{"formula": "BCoRe", "sg": "Pnma", "xc": "PBEsol", "remark": "not checked against measurements; the lattice has imaginary phonons at 295 K in one or more functionals", "ballistic conductance per area (across the (001) plane) [×10¹⁵ S/m²]": 0.456, "ballistic conductance per area (across the (100) plane) [×10¹⁵ S/m²]": 0.387, "ballistic conductance per area (across the (010) plane) [×10¹⁵ S/m²]": 0.728, "ballistic conductance per area (across the (110) plane) [×10¹⁵ S/m²]": 0.657, "ballistic conductance per area (across the (101) plane) [×10¹⁵ S/m²]": 0.419, "ballistic conductance per area (across the (011) plane) [×10¹⁵ S/m²]": 0.678}
{"formula": "LuPdGe", "sg": "Imm2", "case": "r2SCAN structure, axes a < c < b", "xc": "PBEsol", "ballistic conductance per area (across the (111) plane) [×10¹⁵ S/m²]": 0.363}
{"formula": "C4OsSc3", "sg": "Immm", "xc": "r²SCAN", "remark": "not checked against measurements; the lattice has imaginary phonons at 295 K in one or more functionals", "ballistic conductance per area (across the (111) plane) [×10¹⁵ S/m²]": 0.455, "ballistic conductance per area (mean over all planes) [×10¹⁵ S/m²]": 0.418}
{"formula": "Cu2LaSi2", "sg": "I4/mmm", "xc": "PBEsol", "remark": "not checked against measurements", "ballistic conductance per area (across the (001) plane) [×10¹⁵ S/m²]": 0.508, "ballistic conductance per area (across the (100) plane) [×10¹⁵ S/m²]": 0.491, "ballistic conductance per area (across the (110) plane) [×10¹⁵ S/m²]": 0.465, "ballistic conductance per area (across the (101) plane) [×10¹⁵ S/m²]": 0.493, "ballistic conductance per area (across the (111) plane) [×10¹⁵ S/m²]": 0.471, "ballistic conductance per area (mean over all planes) [×10¹⁵ S/m²]": 0.496}